DFT results

WPd₄, thin (001)-oriented layer, around 8 Å in thickness by r2SCAN → theoretical band-gap energy 0.00 eV
LiZnPO₄ (space group No. 82) by LDA → theoretical band-gap energy 4.11 eV